Computed values

Within DFT (r2SCAN), a boron atom occupying a magnesium lattice site next to a nitrogen atom occupying an oxygen lattice site (B_{Mg}–N_{O}) in periclase (magnesia) (most stable configuration of each charge state) (remark: not checked against measurements) is found to have a minimum principal component of the elastic dipole tensor for q = 0 (positive = expansive) of -0.7 eV, a second-largest principal component of the elastic dipole tensor for charge state 0 (positive if the defect expands the lattice) of 1.4 eV and a largest principal value of the elastic dipole tensor in charge state 0 (positive for lattice expansion) of 8.6 eV.

Within hybrid DFT (HSE06), a copper atom occupying a zinc lattice site next to interstitial hydrogen (Cu_{Zn}–H_{i}) in wurtzite zinc(II) oxide (most stable configuration of each charge state) (remark: not checked against measurements) is found to have a lowest of the three principal elastic dipole components, charge +1, Fermi level pinned to the VBM (positive = lattice dilation) of 3.4 eV, an intermediate principal value of the elastic dipole tensor (positive = expansive) for charge state +1, Fermi level at the VBM of 9.2 eV and a most positive principal value of the elastic dipole tensor for charge state +1, Fermi level pinned at the VBM (positive for an expansive defect) of 9.7 eV.